DFT results

compound	symmetry	system	theory	remark	principal ⁶³Cu hyperfine value (smallest in size) [MHz]	principal ⁶³Cu hyperfine value (middle in size) [MHz]	principal ⁶³Cu hyperfine value (largest in size) [MHz]	core-polarization part of the isotropic ⁶³Cu hyperfine coupling [MHz]
rock-salt MgO	-	Cu_{Mg}, charge 0, spin 1/2, about D4h symmetry, nucleus: Cu with 6 O at 2.03 to 2.16 Å, part of the defect and with the most spin	hybrid DFT (HSE06)	transition-metal guests' couplings missed their lab check; much of the isotropic part may be the PAW potential's error; the orbital term is left out, and may be large	362	-538	-538	-240
alpha-Al2O3	R-3c, No. 167	C_{O}–Cu_{i} pair, charge 0, spin 1/2, about C1 symmetry, nucleus: Cu with 1 C at 1.91 Å, 5 O at 2.04 to 2.10 Å and 2 Al at 2.21 to 2.23 Å, part of the defect and with the most spin	hybrid DFT (HSE06)	transition-metal guests' couplings missed their lab check; much of the isotropic part may be the PAW potential's error; the orbital term is left out, and may be large	241	350	854	-90.8